The (110) surface plane of tetragonal Ho-Cu-In compound Ho2Cu2In (P4/mbm, No. 127) (a half layer of Ho termination above 2 In and, on the other side, a half layer of Ho termination above Cu) was studied in r2SCAN, where its average surface formation energy equals 1.41 J m⁻² and its isotropic part of the mean tensile surface stress equals 0.9 N/m. A strontium antisite on the zinc site in trigonal strontium zinc arsenide SrZn2As2 (P-3m1, No. 164) (in the growth that favours it most) was studied in r²SCAN with HSE06 band edges, where its defect formation energy ΔH_D,q (q = 0, E_F = E_V) equals 1.78 eV. A native antimony interstitial in trigonal calcium zinc antimonide CaZn2Sb2 (P-3m1, No. 164) (in the growth that favours it most) was studied in r²SCAN+rVV10 with HSE06 band edges (remark: further charges may be stable), where its defect formation energy ΔH_D,q (q = 0, E_F = E_V) equals 2.79 eV and its defect formation energy ΔH_D,q (q = -1, E_F = E_V) equals 2.80 eV. A native scandium interstitial in monoclinic scandium sulfide Sc2S3 (C2/m, No. 12) (in the growth that favours it most) was studied in r²SCAN with HSE06 band edges, where its defect formation energy ΔH_D,q (q = +3, E_F = E_V) equals -4.84 eV, its defect formation energy ΔH_D,q (q = +2, E_F = E_V) equals -3.06 eV, its defect formation energy ΔH_D,q (q = +1, E_F = E_V) equals -1.21 eV and its defect formation energy ΔH_D,q (q = 0, E_F = E_V) equals 0.69 eV. Within r2SCAN, a neutral missing tellurium atom in Chevrel-phase Mo3Te4 (site 6c at 0 0 0.21, Te-rich) is found to have a defect formation enthalpy ΔH_f of 2.26 eV. The (001) surface plane of triclinic C20H26CoF8N4O10 (P-1, No. 2) (F (out of CFH) termination above F (out of FH2), a half layer of H and C2O2, from the bulk band edges) was studied in HSE06, where its ionization potential (IP) equals 6.75 eV. Within r²SCAN with HSE06 band edges, a nitrogen atom occupying an oxygen lattice site in tetragonal Ba2TiSi2O8 (P4bm, No. 100) (site 2b at 0.5 0 0.37) is found to have a number of unpaired electrons (q = +1) of 2, a number of unpaired electrons (q = 0) of 1 and a number of unpaired electrons (q = -1) of 0.00. Within r²SCAN with HSE06 band edges, a sulfur atom occupying a phosphorus lattice site in α-CdP2 (site 4a at 0.01 0.73 0.15, in the growth that favours it most) is found to have a formation energy (E_F = E_g/2) of 1.46 eV. Within HSE06, a random alloy of MoS0.486Se1.514 (R3m) is found to have a calculated band-gap energy (incl. SOC) of 1.41 eV, a calculated direct band gap of 1.95 eV and a calculated bandgap bowing coefficient b of 0.01 eV. Within HSE06, a disordered solid solution of BaMo0.9W0.1O4 (I41/a, No. 88) is found to have a calculated bandgap energy of 5.60 eV. tetragonal manganese cobalt silicide Mn3Co4Si (I4/mmm, No. 139) was studied in r2SCAN, where its Co magnetic moment equals 1.11 μ_B and its Si magnetic moment equals -0.09 μ_B. The (21-30) surface plane of trigonal SrBPO5 (P3121, No. 152) (O (out of BO2) termination above O (out of BO3), SrPO2 (out of Sr2BP2O2), O, SrP (out of SrPO), BO (out of BO2), O, 2 O (out of 3 O), O, BO3, SrBPO2 (out of Sr2BP2O2), O, SrP (out of SrPO) and BO2, from the bulk band edges) was studied in HSE06, where its ionization potential (IP) equals 8.27 eV.